Computed values

* (100)-oriented Zr2RhAu6 surface [C2/m, no. 12], 12.0 Å thin film: r²SCAN+rVV10 work function Φ 4.52 eV